First-principles data

Calculations on Zr5Co (#123) with r2SCAN yield a lowest optical phonon at the zone centre (negative if imaginary) of 56.59 cm⁻¹.